DFT results

| compound | symmetry | method | G [GPa] | Young's modulus (Y) [GPa] | Poisson's ratio | calculated density [g/cm³] | B [GPa] | universal elastic anisotropy index | expt. |
|---|---|---|---|---|---|---|---|---|---|
| Ir2Mg4LaCa | Amm2 | r2SCAN meta-GGA | 29.1 | 75.3 | 0.29 | 6.08 | 60.7 | 0.40 | - |
| NbTi2N3 | Immm | r2SCAN meta-GGA | 184 | 460 | 0.25 | 6.44 | 306 | 0.38 | - |
| C12H12CdN12 | P-1 | r²SCAN+rVV10 | 6.4 | 17.1 | 0.33 | 1.80 | 10.6 | 7.9 | - |
| NiCs2P2S6 | P21/c | r²SCAN+rVV10 | 11.8 | 30.0 | 0.27 | 3.38 | 20.4 | 1.8 | - |
| Ni6ZnSb | P-6m2 | r2SCAN meta-GGA | 75.7 | 200 | 0.32 | 9.49 | 188 | 0.21 | - |
| SrMgO2 | Pnma | r2SCAN meta-GGA | 46.6 | 113 | 0.22 | 4.33 | 59.0 | 2.5 | - |
| BaRuB2O6 | R-3c | r2SCAN meta-GGA | 30.5 | 83.6 | 0.37 | 4.78 | 95.1 | 2.5 | - |
| BiPt2Y2 | P4/mbm | r2SCAN meta-GGA | 35.2 | 94.6 | 0.34 | 11.3 | 101 | 0.09 | - |
| SnZn2Ti3 | Cmmm | r2SCAN meta-GGA | 72.5 | 178 | 0.23 | 6.49 | 110 | 0.45 | - |
| stannite-type MnCu2GeSe4 | - | r2SCAN meta-GGA | 24.4 | 65.0 | 0.33 | 5.31 | 64.6 | 0.88 | MnCu2GeSe4 (orthorhombic, Pmn21): density 5.26 g/cm³ (calculated from lattice parameters) |
| Y2BaSe4 | Pnma | r²SCAN+rVV10 | 30.1 | 76.6 | 0.27 | 5.21 | 56.2 | 0.11 | density 5.23 g/cm³ (CaFe2O4 type, pycnometric) |
| Ga4Pt4Pd5 | I4/m | r2SCAN meta-GGA | 45.1 | 125 | 0.38 | 13.7 | 171 | 0.43 | - |
| Ir2Ba3O7 | I4/mmm | r2SCAN meta-GGA | 61.4 | 161 | 0.31 | 8.72 | 139 | 0.26 | - |
| Ba3GeS5 | Pnma | r²SCAN+rVV10 | 22.6 | 58.0 | 0.28 | 4.34 | 43.5 | 0.14 | density 4.329 g/cm³ (orthorhombic, single crystal, calculated from lattice parameters, X-ray) |
| SrCa2Te3O9 | P21 | r2SCAN meta-GGA | 18.2 | 45.3 | 0.24 | 4.33 | 25.3 | 1.3 | - |
| Pd3FeO6 | Cmmm | r²SCAN+U | 70.2 | 189 | 0.34 | 7.10 | 201 | 1.3 | - |